First-principles data

1. a-InGaZnO4 (cooling rate 270 K/ps), O atom (bonded to 1 Ga and 3 Zn; 3.84 Å from the defect) at interstitial H (charge -1; as H on metal; nearest metals In at 1.8 Å, Zn at 2.0 Å, Zn at 2.5 Å, Ga at 3.2 Å and Zn at 3.2 Å): DFT (r2SCAN) (remark: not checked against measurements; a learned potential made the glass; usually not the lowest form at this charge; includes a lasting rearrangement of the glass; without the cell's charged background, about 0.2 eV higher per unit of positive charge; with the core hole its sign may differ) ΔE_B(O 1s, initial state) with respect to the pristine-film O average -0.48 eV, initial-state oxygen 1s core-electron binding energy minus that of the same atom without the defect -0.46 eV